Simulation summary

(101) face of α-cristobalite (SiO₂) bearing 4.9 single silanols (≡Si–OH) per square nanometre, reaction O-WF5* + H2S → O-WF4(SH)* + HF (co-reactant's ligand exchange; following O-H* + WF6 → O-WF5* + HF; the grafted W is bonded to one O of the surface), 1.63 nm² cell | r2SCAN+rVV10 (remark: not checked against measurements) | ΔE_ads of the pre-reaction complex (negative when bound) -0.42 eV | ΔE_rxn (separated reactants → separated products) 0.67 eV | overall reaction energy at the most favourable site found (isolated reactants → isolated products) 0.56 eV | ΔE (separated reactants → adsorbed products, before desorption) 0.14 eV | desorption energy of the gas-phase product 0.53 eV